Simulation summary

Task: estimate the HISS result for the calcium gold zinc silicide CaAuZn2Si (I4mm, tetragonal).
Answer: theoretical VBM–CBM gap 0.0 eV

Task: estimate the hybrid DFT (HSE06) result for Ga2SSe2 (Cc, monoclinic).
Answer: theoretical VBM–CBM gap 2.6 eV

Q: What does DD-RSH-CAM give for Tl2ZrBr5I (I4mm, tetragonal) (in the unit cell of Cs2ZrBr5I)?
A: The theoretical VBM–CBM gap is 4.3 eV.

Q: What does hybrid DFT (HSE06) give for the scandium indium aluminum nitride ScInAl2N4 (C2/m, monoclinic) ((100) plane strained biaxially by +1.6%, remaining dimensions unchanged)?
A: The theoretical VBM–CBM gap is 3.1 eV.

Task: estimate the r²SCAN+D3(BJ) result for the barium zinc oxide BaZnO2 (P3_121, trigonal).
Answer: theoretical VBM–CBM gap 2.9 eV

Task: estimate the HISS+SOC result for La4GaPS2 (P2/m) (on the lattice of Y4GaPS2).
Answer: theoretical VBM–CBM gap 0.0 eV

Task: estimate the r²SCAN+rVV10 result for intermetallic Pt4AgTiCu4 (Pmmm, orthorhombic) (external pressure of 5 GPa).
Answer: theoretical VBM–CBM gap 0.0 eV

Q: What does hybrid DFT (HSE06) give for Hg3ZnS2Te2 (Pmm2, orthorhombic) (in the unit cell of Cd3ZnS2Te2)?
A: The theoretical VBM–CBM gap is 0.3 eV.

Task: estimate the hybrid DFT (HSE06) result for MgHgBeS3 (Imm2) (-4.5% biaxial strain in the (001) plane, other dimensions held).
Answer: theoretical VBM–CBM gap 2.8 eV

Task: estimate the WC result for the tungsten boride W2B (I4/mcm, tetragonal) (+3% strain applied along the [100] axis).
Answer: theoretical VBM–CBM gap 0.0 eV
Experimentally, unstrained W2B (I4/mcm) has a band gap of 0 eV (a metal, no gap).

Q: What does hybrid DFT (HSE06) give for intermetallic In3Sc2Au2Zn (P-4m2, tetragonal) (in the unit cell of Mg3Sc2Au2Zn)?
A: The theoretical VBM–CBM gap is 0.0 eV.

Q: What does hybrid DFT (HSE06) give for InCu3O2 (R-3m) (at 5 GPa)?
A: The theoretical VBM–CBM gap is 0.0 eV.

Q: What does hybrid DFT (HSE06) give for intermetallic Sc3Zr (Pmm2, orthorhombic)?
A: The theoretical VBM–CBM gap is 0.0 eV.

Q: What does hybrid DFT (HSE06) give for LiYSeTe (R3m, rhombohedral)?
A: The theoretical VBM–CBM gap is 1.8 eV.

Q: What does HISS give for Sb3GaN4 (P3m1, trigonal)?
A: The theoretical VBM–CBM gap is 0.0 eV.

Q: What does HSE12s give for intermetallic BaAlZn2 (Fm-3m, cubic)?
A: The theoretical VBM–CBM gap is 0.0 eV.